| crystal | space group | theory | energy difference between the n-type and p-type doping limits [eV] |
|---|---|---|---|
| ordered AlSb0.125As0.875 | F-43m, cubic | derived from HSE06, and from the study of doping limits (r2SCAN, against HSE06's band edges) | 2.69 |